Compound & Symmetry & Case & Functional & Remark & Surface energy [J/m²] \\
\hline
tetragonal Au-Cu compound AuCu8 & #139 & (101) surface plane, t_film = 9.9 Å & r2SCAN+SOC & doubtful: it includes the strain energy of another functional's geometry & 1.68 \\
orthorhombic calcium gold tin nitride Ca4AuSnN2 & #38 & (010) surface plane, t_film = 5.2 Å & HSE06 & doubtful: it includes the strain energy of another functional's geometry & 1.17 \\
PdAg3 & Pmmn & (100) surface, 4.7 Å film & BLYP & - & 0.64 \\
tetragonal Al2GeSe & #122 & (110) surface plane, t_film = 8.1 Å & r2SCAN+rVV10 & doubtful: it includes the strain energy of another functional's geometry & 0.84 \\
VGe2 & I4/mmm & (100) surface, 4.9 Å film & PET-OMat-S (machine-learned potential) & - & 1.35 \\
trigonal Ba2NH & #164 & (11-20) surface plane, t_film = 3.9 Å & MS1 & - & 0.27 \\
tetragonal cerium cobalt antimonide CeCoSb2 & #129 & (100) surface plane, t_film = 6.5 Å & PBEsol & - & 1.11 \\
ZrPd6Au2 & C2/m & (100) surface, 8.4 Å film & BLYP & doubtful: it includes the strain energy of another functional's geometry & 1.02 \\
monoclinic SnPbSSe & #8 & (010) surface plane, t_film = 18.8 Å & r2SCAN+SOC & doubtful: it includes the strain energy of another functional's geometry & 0.23 \\
Bi2Ge2O7 & C2/m & (110) surface, 17.0 Å film & LDA & doubtful: it includes the strain energy of another functional's geometry & 0.73 \\
cubic strontium boride SrB6 & #221 & (110) surface plane, t_film = 11.8 Å & PET-MAD-S 1.6+D3(BJ) (machine-learned potential) & - & 3.50 \\
Ba4SbS2 & Cmcm & (110) surface, 8.9 Å film & BEEF-vdW & doubtful: it includes the strain energy of another functional's geometry & 0.47 \\
InAl2B2As5 & Cm & (010) surface, 3.8 Å film & r2SCAN+SOC & doubtful: it includes the strain energy of another functional's geometry & 0.55 \\
Y2BiTe & R-3m & (11-20) surface, 4.4 Å film & r2SCAN+D3(BJ)-ATM+SOC & doubtful: it includes the strain energy of another functional's geometry & 0.89 \\
tetragonal barium indium telluride BaIn2Te4 & #125 & (101) surface plane, t_film = 8.1 Å & r2SCAN & - & 0.43 \\
orthorhombic Zn3Cd2S2Se3 & #44 & (100) surface plane, t_film = 8.0 Å & BEEF-vdW & doubtful: it includes the strain energy of another functional's geometry & 0.35 \\
orthorhombic Nb-Mo-Ru compound Nb6Mo5Ru & #71 & (001) surface plane, t_film = 6.8 Å & r2SCAN+D3(BJ)-ATM & - & 3.26 \\
monoclinic cadmium mercury telluride CdHg2Te3 & #9 & (010) surface plane, t_film = 13.8 Å & MACE-MPA-0 (machine-learned potential) & - & 0.13 \\
RhPdO2 & R-3m & (10-10) surface, 5.2 Å film & PBEsol & - & 1.67 \\
rhombohedral vanadium aluminum nitride V2AlN & #166 & (11-20) surface plane, t_film = 7.1 Å & PBEsol & - & 2.43 \\
rhombohedral Y-Zn-Al compound Y4Zn3Al & #166 & (10-10) surface plane, t_film = 4.3 Å & HSE06 & doubtful: it includes the strain energy of another functional's geometry & 1.25 \\
trigonal HgSbAs & #156 & (11-20) surface plane, t_film = 21.8 Å & HSE06 & doubtful: it includes the strain energy of another functional's geometry & 0.13 \\
CoNiCu3 & R3m & (11-20) surface, 6.2 Å film & HSE06 & doubtful: it includes the strain energy of another functional's geometry & 1.53 \\
La2Cu3Si & P63/mmc & (10-10) surface, 14.3 Å film & vdW-DF-cx & doubtful: it includes the strain energy of another functional's geometry & 1.45 \\